PBEsol ΔSCF on r²SCAN+rVV10 geometries run on bare, unpassivated (-111) surface of the monoclinic polymorph of HfO2, Ta atom (bonded to 5 Cl, and to O of the surface) of intact adsorbed TaCl5, at a coverage of 0.76/nm² (remark: not checked against measurements; less sure for a transition metal in a compound) finished: Ta 4f7/2 binding energy shift relative to Ta bonded to 5 Cl in gas-phase TaCl5 = -1.80 eV